Calculated properties

At the r²SCAN ΔSCF on r²SCAN+rVV10 geometries level, an N atom (bonded to 2 C and Hf, and to Ir of the surface; one of 2 alike) of intact adsorbed HfCp(NMe2)3 on bare Ir(111) slab (surface coverage 0.98 nm⁻²) (remark: its lab check passed, but had no case like this; partly dissociated, with a bond stretched by over 18%) shows a core-level N 1s binding energy (from the Fermi level, calibrated to one measured line) of 398.19 eV.
According to r²SCAN ΔSCF on r²SCAN+rVV10 geometries, an N atom (bonded to 2 C and Si) of intact adsorbed SiH2(NEt2)2 on amorphous Al2O3 with 7.2 OH groups/nm² (surface coverage 0.45 nm⁻²) (remark: its lab check passed, but had no case like this; one small patch, and a learned potential made the glass; the surface is metastable, as it has a lower form) has a core-level N 1s binding energy (from the vacuum level of the adsorbate-free surface, calibrated to one measured line) of 403.76 eV.
At the PBEsol ΔSCF on r²SCAN+rVV10 geometries level, an N atom (in C6H16NSi; bonded to 2 C and Si, and to Al of the surface) of reacted SiH3(NiPr2) (split into C6H16NSi (on Al and N) and H (on Al)) on bare, unpassivated (10-10) AlN (surface coverage 1.08 nm⁻²) (remark: its lab check passed, but had no case like this; other products may be lower) shows a core-level N 1s binding energy (from the vacuum level of the adsorbate-free surface, calibrated to one measured line) of 404.71 eV and a core-level N 1s binding-energy shift (relative to the substrate's own line) of 3.36 eV.
At the PBEsol ΔSCF on r²SCAN+rVV10 geometries level, an N atom (in C11H24HfN3, which has no bond to the surface; bonded to H, 2 C and Hf; donating 2 H bonds to O) of reacted HfCp(NMe2)3 (turned into C11H24HfN3 (with H from the slab, with no bond to the surface)) on TiN(111) slab capped by a complete O plane in place of the next N plane, with one O–H bond per three capping O atoms (surface coverage 0.62 nm⁻²) (remark: its lab check passed, but had no case like this; an idealized termination; other products may be lower; the hole is probably overscreened in this small cell; a charge-transfer final state, so the main line may lie higher) shows a core-level N 1s binding energy (from the Fermi level, calibrated to one measured line) of 401.45 eV and a core-level N 1s binding-energy shift (relative to the substrate's own line) of 4.02 eV.
At the HSE06 ΔSCF on r²SCAN+rVV10 geometries level, an N atom (in C8H25N4Sn; bonded to 2 C and Sn) of reacted Sn(NMe2)4 (turned into C8H25N4Sn (with H from the slab, on Hf and O)) on hydroxylated monoclinic HfO2(001), with 7.6 bridging OH per nm² (coverage 0.95 per nm²) (remark: its lab check passed, but had no case like this; other products may be lower) shows a core-level N 1s binding energy (from the vacuum level of the adsorbate-free surface, calibrated to one measured line) of 403.11 eV.
According to r²SCAN ΔSCF on r²SCAN+rVV10 geometries, an N atom (in C6H18HfN3; bonded to 2 C and Hf; one of 3 alike) of the adsorbed product of the step Ge-H* + Hf(NMe2)4 → Ge-Hf(NMe2)3* + HNMe2 on hydrogen-terminated germanium (111) with one hydrogen atom on each outermost germanium atom (surface coverage 0.80 nm⁻²) (remark: its lab check passed, but had no case like this; the product may have lower forms) has a core-level N 1s binding energy (from the vacuum level of the adsorbate-free surface, calibrated to one measured line) of 403.04 eV.
At the HSE06 ΔSCF on r²SCAN+rVV10 geometries level, an N atom (in C2H10N3Si; bonded to H, N and Si) of the adsorbed product of the step N-SiH(NMe2)2* + N2H4 → N-SiH(NMe2)(NHNH2)* + HNMe2 (earlier: SiH(NMe2)3 binds at N-H and loses NMe2 as HNMe2) on (0001) surface of β-Si3N4 with NH2 and NH coverages of 6.0 and 6.0 nm⁻² (surface coverage 0.67 nm⁻²) (remark: its lab check passed, but had no case like this; the product may have lower forms) shows a core-level N 1s binding energy (from the vacuum level of the adsorbate-free surface, calibrated to one measured line) of 403.22 eV and a core-level N 1s binding-energy shift (relative to the substrate's own line) of 2.79 eV.
According to PBEsol ΔSCF on r²SCAN+rVV10 geometries, an N atom (bonded to 2 H and N, and to Cu of the surface) of intact adsorbed tBuNHNH2 on bare Cu(111) slab (surface coverage 1.14 nm⁻²) (remark: its lab check passed, but had no case like this) has a core-level N 1s binding energy (from the Fermi level, calibrated to one measured line) of 400.78 eV.
At the r²SCAN ΔSCF on r²SCAN+rVV10 geometries level, an N atom (in C2H6N; bonded to 2 C, and to Ga of the surface) of reacted SiH(NMe2)3 (split into C4H13N2Si (on Ga and N) and C2H6N (on Ga)) on bare, unpassivated (10-10) GaN (surface coverage 1.01 nm⁻²) (remark: its lab check passed, but had no case like this; other products may be lower) shows a core-level N 1s binding energy (from the vacuum level of the adsorbate-free surface, calibrated to one measured line) of 402.60 eV, a core-level N 1s binding-energy shift (relative to the substrate's own line) of 0.81 eV, an initial-state part of the N 1s shift (relative to the substrate's own line) of -0.25 eV and a final-state (screening) part of the N 1s shift (relative to the substrate's own line) of 1.06 eV.
At the HSE06 ΔSCF on r²SCAN+rVV10 geometries level, an N atom (bonded to 2 C and Ti, and to Si of the surface) of intact adsorbed Ti(NMe2)4 on F-terminated Si(100)-(2×1) (one F per dimer atom) (surface coverage 0.85 nm⁻²) (remark: its lab check passed, but had no case like this; partly dissociated, with a bond stretched by over 18%; at best metastable, as a reacted form is lower) shows a core-level N 1s binding energy (from the vacuum level of the adsorbate-free surface, calibrated to one measured line) of 405.07 eV.
According to LAK ΔSCF on r²SCAN geometries, an N atom (bonded to 1 H at 1.04 Å and 3 Ti at 2.14 to 2.16 Å; bonded to the added H; 4.2 Å into the electrode from the electrode's other outer plane) at interstitial H (3.6 Å into the electrode from the electrode's outer plane) in a stack of metal-insulator-metal stack (amorphous Al2O3, TiN(001) electrodes) (remark: atoms' shifts narrowly missed their lab check; one small model of the interface; the stack has a lower, rebuilt form) has a core-level N 1s binding energy (from the Fermi level, calibrated to one measured line) of 397.98 eV and a core-level N 1s binding-energy shift (relative to the mean line inside the electrode without the defect) of 0.92 eV.
At the r²SCAN ΔSCF on r²SCAN+rVV10 geometries level, an N atom (bonded to 2 H and C, and to Si of the surface) of intact adsorbed BuNH2 on amorphous SiO2 surface at a coverage of 4.1 F atoms per nm² (surface coverage 0.69 nm⁻²) (remark: its lab check passed, but had no case like this; one small patch, and a learned potential made the glass; the surface is metastable, as it has a lower form) shows a core-level N 1s binding energy (from the vacuum level of the adsorbate-free surface, calibrated to one measured line) of 407.30 eV.
At the r²SCAN ΔSCF on r²SCAN+rVV10 geometries level, an N atom (in C6H17N2OZr; bonded to 2 C and Zr; one of 2 alike) of the adsorbed product of the step O-Zr(NEtMe)3* + H2O → O-Zr(NEtMe)2(OH)* + HNEtMe (earlier: Zr(NEtMe)4 binds at O-H and loses NEtMe as HNEtMe) on (0001) face of hexagonal-phase La2O3 after hydroxylation, with OH at an areal density of 10.0 nm⁻² (surface coverage 0.83 nm⁻²) (remark: its lab check passed, but had no case like this; one of several forms of this termination; the surface is metastable, as it has a lower form; the product may have lower forms; a little less sure, as it converged slowly) shows a core-level N 1s binding energy (from the vacuum level of the adsorbate-free surface, calibrated to one measured line) of 401.10 eV.
According to r²SCAN ΔSCF on HSE06 geometries, an added N atom (bonded to 3 Ge at 1.90 to 1.92 Å; 1.2 Å into the Ge from the interface) at a Ge dangling bond (backed by three Ge) with N in place of the Ge (charge -2; 1.2 Å into the Ge from the interface) in a stack of Al2O3 layer on the (001) surface of germanium (remark: atoms' shifts narrowly missed their lab check; one small model of the interface) has a core-level N 1s binding energy (from the valence band maximum of Ge, calibrated to one measured line) of 396.34 eV.
At the HSE06 ΔSCF on r²SCAN+rVV10 geometries level, an N atom (in C10H31N5Ta; bonded to H, 2 C and Ta; donating an H bond to O) of reacted Ta(NMe2)5 (turned into C10H31N5Ta (with H from the slab, on O)) on hydroxylated (-111) surface of monoclinic ZrO2 with 4.5 bridging OH groups per nm² (surface coverage 0.75 nm⁻²) (remark: its lab check passed, but had no case like this; other products may be lower) shows a core-level N 1s binding energy (from the vacuum level of the adsorbate-free surface, calibrated to one measured line) of 404.30 eV.
At the r²SCAN ΔSCF on r²SCAN+rVV10 geometries level, an N atom (in C6H18N3Ti; bonded to 2 C and Ti) of the adsorbed product of the step Ti(NMe2)4 → Ti(NMe2)3* + NMe2* on bare Pt(111) (coverage 0.94 per nm²) (remark: its lab check passed, but had no case like this; the program warned about the relaxation's electronic state; the product may have lower forms) shows a core-level N 1s binding energy (from the Fermi level, calibrated to one measured line) of 397.77 eV.
At the PBEsol ΔSCF on r²SCAN+rVV10 geometries level, an N atom (bonded to 2 C and Zr) of intact adsorbed Zr(NMe2)4 on bare W(110) slab (surface coverage 0.88 nm⁻²) (remark: its lab check passed, but had no case like this; at best metastable, as a reacted form is lower; the hole is probably overscreened in this small cell; a charge-transfer final state, so the main line may lie higher) shows a core-level N 1s binding energy (from the Fermi level, calibrated to one measured line) of 398.26 eV.
At the HSE06 ΔSCF on r²SCAN+rVV10 geometries level, an N atom (in C7H11NZr; bonded to 2 C and Zr, and to Ga of the surface) of the adsorbed product of the step O-H* + O-Zr(C5H5)(NMe2)2* → (O)2Zr(C5H5)(NMe2)* + HNMe2 (earlier: ZrCp(NMe2)3 binds at O-H and loses NMe2 as HNMe2) on amorphous InGaZnO4 with 6.9 OH per nm² (coverage 0.86 per nm²) (remark: its lab check passed, but had no case like this; one small patch, and a learned potential made the glass; the surface is metastable, as it has a lower form; the product may have lower forms) shows a core-level N 1s binding energy (from the vacuum level of the adsorbate-free surface, calibrated to one measured line) of 404.12 eV.
At the PBEsol ΔSCF on r²SCAN+rVV10 geometries level, an N atom (in C6H16HfN2; bonded to 2 C and Hf; one of 2 alike) of the adsorbed product of the step O-H* + O-Hf(NEtMe)3* → (O)2Hf(NEtMe)2* + HNEtMe (earlier: Hf(NEtMe)4 binds at O-H and loses NEtMe as HNEtMe) on amorphous Ta2O5 with 4.7 OH groups/nm² (surface coverage 0.79 nm⁻²) (remark: its lab check passed, but had no case like this; one small patch, and a learned potential made the glass; the surface is metastable, as it has a lower form; the product may have lower forms) shows a core-level N 1s binding energy (from the vacuum level of the adsorbate-free surface, calibrated to one measured line) of 402.58 eV.
At the RPBE ΔSCF on r²SCAN+rVV10 geometries level, a surface N atom (bonded to H and 3 Ta, and to Ta of the adsorbate; 0.1 Å above the adsorbate-free surface's top heavy atom; one of 2 alike) beside the adsorbed product of the step N-TaCl4* + H → N-TaCl3* + HCl (earlier: TaCl5 binds at N-H and loses Cl as HCl) on θ-TaN(0001), with a full layer of NH in the places of the next N (surface coverage 1.12 nm⁻²) (remark: its lab check passed, but had no case like this; an idealized termination; the program warned about the relaxation's electronic state; the slab is probably too thin, so it may be 0.4 eV off; the product may have lower forms) shows a core-level N 1s binding energy (from the Fermi level, calibrated to one measured line) of 397.52 eV and a core-level N 1s binding-energy shift (relative to the substrate's own line) of -0.50 eV.
At the RPBE ΔSCF on r²SCAN+rVV10 geometries level, an N atom (in C6H18N3Sn; bonded to 2 C and Sn, and to Si of the surface; N-C 1.48 to 1.49 Å, N-Sn 2.39 Å, N-surface Si 1.86 Å) of reacted Sn(NMe2)4 (split into C6H18N3Sn (on Ni and Si) and C2H6N (on Si)) on clean NiSi(010) (Pnma setting, b the shortest axis) (surface coverage 0.44 nm⁻²) (remark: its lab check passed, but had no case like this; the thin slab distorts; the surface is metastable, as it has a lower form; other products may be lower) shows a core-level N 1s binding energy (from the Fermi level, calibrated to one measured line) of 399.06 eV.
According to PBEsol ΔSCF on r²SCAN+rVV10 geometries, an N atom (in C8H26N4Zr; bonded to 2 C and Zr; one of 2 alike) of reacted Zr(NMe2)4 (turned into C8H26N4Zr (with H2 from the slab, on O)) on hydroxylated (001) face of anatase-phase TiO2 bearing 4.7 terminal OH groups per square nanometer (surface coverage 0.78 nm⁻²) (remark: its lab check passed, but had no case like this; the real surface's full reconstruction is left out; other products may be lower) has a core-level N 1s binding energy (from the vacuum level of the adsorbate-free surface, calibrated to one measured line) of 403.28 eV.
According to LAK ΔSCF on r²SCAN geometries, an N atom (bonded to 5 Ti at 2.04 to 2.22 Å; 3.7 Å from the defect's centre; in the electrode's outer plane) at La on Si's site (2.9 Å into the amorphous SiO2 from the electrode's outer plane) in a stack of TiN(001)/a-SiO2/TiN(001) stack with 1.7 extra O atoms per nm² (remark: atoms' shifts narrowly missed their lab check; one small model of the interface; atoms move off their sites) has a core-level N 1s binding energy (from the Fermi level, calibrated to one measured line) of 396.57 eV and a core-level N 1s binding-energy shift (relative to the mean line inside the electrode without the defect) of -0.60 eV.
At the r²SCAN ΔSCF on r²SCAN+rVV10 geometries level, an N atom (in H3N2; bonded to H and N, and to 3 Ti of the surface) of the adsorbed product of the step N2H4 → NHNH2* + H* (N2H4 dissociates at a bond to H) on bare Ti(0001) (coverage 0.84 per nm²) (remark: its lab check passed, but had no case like this; the product may have lower forms) shows a core-level N 1s binding energy (from the Fermi level, calibrated to one measured line) of 399.21 eV.